{"formula": "Pd₆ScMg", "sg": "P4/mmm", "case": "Mg_Sc⁰, 32-atom supercell, referenced to the pure elements", "xc": "DFT (r2SCAN)", "formation energy [eV]": 1.68}
{"formula": "AlSeO₄F", "sg": "P1̄", "case": "Oᵢ⁰, 28-atom supercell, referenced to the pure elements", "xc": "DFT-LDA", "remark": "doubtful: it includes the strain energy of another functional's geometry", "formation energy [eV]": 1.84}
{"formula": "Al₂CuCr", "sg": "P4/mmm", "case": "Cu_Al⁰, 32-atom supercell, referenced to the pure elements", "xc": "optB88-vdW", "remark": "doubtful: it includes the strain energy of another functional's geometry", "formation energy [eV]": 0.67}
{"formula": "In7P4Sb3", "sg": "P1", "case": "neutral Sb-on-P antisite (site 4 of 4), 28-atom cell, from the pure elements", "xc": "r2SCAN+SOC", "remark": "doubtful: it includes the strain energy of another functional's geometry", "formation energy [eV]": 0.34}
{"formula": "Sn₃Zr₅S", "sg": "P6₃/mcm", "case": "Snᵢ⁰, 36-atom supercell, referenced to the pure elements", "xc": "DFT (PBEsol)", "formation energy [eV]": 5.31}
{"formula": "Ca2Cu3NiAs4", "sg": "P-4m2", "case": "neutral Cu-on-Ca antisite, 30-atom cell, from the pure elements", "xc": "r2SCAN+SOC", "remark": "doubtful: it includes the strain energy of another functional's geometry", "formation energy [eV]": 3.80}
{"formula": "MgSr₈Ba₂", "sg": "P4/mmm", "case": "V_Ba⁰, 33-atom supercell, referenced to the pure elements", "xc": "DFT (PBEsol)", "formation energy [eV]": 1.06}
{"formula": "ZrGe₂Si₃N₈", "sg": "Cc", "case": "Si_Ge⁰ (site 2 of 2), 28-atom supercell, referenced to the pure elements", "xc": "DFT (PBEsol)", "formation energy [eV]": -2.50}
{"formula": "Ca₄Sb₂S", "sg": "I4̄2d", "case": "Hᵢ⁰, 28-atom supercell, referenced to the pure elements", "xc": "PET-OMAD-S (machine-learned potential)", "formation energy [eV]": 0.24}
{"formula": "Ti2Ta2Ge3Si5", "sg": "C2", "case": "neutral Ti vacancy (next to 4 Ge, 6 Si and 4 Ta), 24-atom cell, from the pure elements", "xc": "SevenNet-0 (machine-learned potential)", "formation energy [eV]": 2.53}
{"formula": "ZrWN2", "sg": "P-6m2", "case": "neutral W-on-Zr antisite, 32-atom cell, from the pure elements", "xc": "MACE-MPA-0 (machine-learned potential)", "formation energy [eV]": 2.59}
{"formula": "Pt₂Sn₃S₈Se₂", "sg": "P3m1", "case": "V_S⁰ (site 4 of 8), 60-atom supercell, referenced to the pure elements", "xc": "DFT-LDA", "remark": "doubtful: it includes the strain energy of another functional's geometry", "formation energy [eV]": 2.76}
{"formula": "Mg3AuN", "sg": "Pm-3m", "case": "neutral N vacancy, 40-atom cell, from the pure elements", "xc": "PET-OMat-S (machine-learned potential)", "formation energy [eV]": 1.57}
{"formula": "Pd₁₂Zr₃Mg", "sg": "P4/mmm", "case": "V_Zr⁰ (site 2 of 2), 32-atom supercell, referenced to the pure elements", "xc": "DFT (r2SCAN)", "formation energy [eV]": 5.20}
{"formula": "Sr2Pt4NiSi3", "sg": "P-4m2", "case": "neutral Pt-on-Si antisite (4-fold site), 30-atom cell, from the pure elements", "xc": "hybrid DFT (HSE06)", "remark": "doubtful: it includes the strain energy of another functional's geometry", "formation energy [eV]": 0.36}
{"formula": "SnGa₂Mg₃O₈", "sg": "Cm", "case": "Snᵢ⁰, 28-atom supercell, referenced to the pure elements", "xc": "r2SCAN+D3(BJ)-ATM", "formation energy [eV]": 7.67}
{"formula": "Pt₄S₂Se₅Te", "sg": "P3m1", "case": "V_S⁰ (site 1 of 2), 36-atom supercell, referenced to the pure elements", "xc": "SevenNet-0 (machine-learned potential)", "remark": "doubtful: it includes the strain energy of another functional's geometry", "formation energy [eV]": 0.39}
{"formula": "InTi₄CuSe₈", "sg": "I4̄m2", "case": "V_Se⁰ (next to 1 Cu and 3 Ti), 28-atom supercell, referenced to the pure elements", "xc": "BEEF-vdW", "remark": "doubtful: it includes the strain energy of another functional's geometry", "formation energy [eV]": 2.71}
{"formula": "TaWSSe3", "sg": "P3m1", "case": "neutral Ta vacancy (next to 6 Se), 36-atom cell, from the pure elements", "xc": "hybrid DFT (HSE06)", "remark": "doubtful: it includes the strain energy of another functional's geometry", "formation energy [eV]": 4.97}
{"formula": "Mo₃WS₆Te₂", "sg": "Pm", "case": "Teᵢ⁰, 24-atom supercell, referenced to the pure elements", "xc": "hybrid DFT (HSE06)", "remark": "doubtful: it includes the strain energy of another functional's geometry", "formation energy [eV]": 3.06}
{"formula": "AlSbSe₄", "sg": "C2/m", "case": "Seᵢ⁰, 36-atom supercell, referenced to the pure elements", "xc": "rVV10", "formation energy [eV]": 0.30}
{"formula": "Ba2SiS4", "sg": "P21/m", "case": "neutral Li interstitial, 28-atom cell, from the pure elements", "xc": "hybrid DFT (HSE06)", "remark": "doubtful: it includes the strain energy of another functional's geometry", "formation energy [eV]": 1.05}
{"formula": "AuRbCsP", "sg": "Ama2", "case": "Heᵢ⁰, 32-atom supercell, referenced to the pure elements", "xc": "DFT (PBEsol)", "formation energy [eV]": 0.61}
{"formula": "AlIn₂Sr₂", "sg": "C2/m", "case": "Alᵢ⁰, 30-atom supercell, referenced to the pure elements", "xc": "PET-MAD-S 1.6 (machine-learned potential)", "formation energy [eV]": 0.75}
{"formula": "Ti5CuAl4", "sg": "P4/mmm", "case": "neutral Cu vacancy, 40-atom cell, from the pure elements", "xc": "DFT (r2SCAN)", "formation energy [eV]": 1.77}
{"formula": "Ga₃In₃Sc₂N₈", "sg": "P3m1", "case": "V_In⁰ (site 1 of 3), 48-atom supercell, referenced to the pure elements", "xc": "DFT (PBEsol)", "formation energy [eV]": 6.40}
{"formula": "Al₇Au", "sg": "Fm3̄m", "case": "V_Al⁰ (next to 10 Al and 2 Au), 64-atom simulation cell, Au-rich chemical potentials", "xc": "hybrid DFT (HSE06)", "remark": "doubtful: it includes the strain energy of another functional's geometry", "formation energy [eV]": 0.41}
{"formula": "Zn₂Cu₃Ta", "sg": "P4/mmm", "case": "Hᵢ⁰, 24-atom supercell, referenced to the pure elements", "xc": "DFT-LDA", "remark": "doubtful: it includes the strain energy of another functional's geometry", "formation energy [eV]": -0.50}
{"formula": "ordered Ga₀.₈₇₅Al₀.₁₂₅P", "sg": "Cm", "case": "V_P⁰ (site 1 of 8), 32-atom supercell, referenced to the pure elements", "xc": "r2SCAN+D3(BJ)", "formation energy [eV]": 2.97}
{"formula": "In₃Pd₄Mg", "sg": "I4/mmm", "case": "Pd_Mg⁰, 32-atom supercell, referenced to the pure elements", "xc": "DFT (PBEsol)", "formation energy [eV]": 0.95}
{"formula": "Y₈GeP₃S₄", "sg": "R3̄m", "case": "V_S⁰ (site 1 of 2), 32-atom supercell, referenced to the pure elements", "xc": "TM", "remark": "doubtful: it includes the strain energy of another functional's geometry", "formation energy [eV]": 4.75}
{"formula": "AuKS₃", "sg": "C2/c", "case": "V_K⁰, 30-atom supercell, referenced to the pure elements", "xc": "MS1", "remark": "doubtful: it includes the strain energy of another functional's geometry", "formation energy [eV]": 3.37}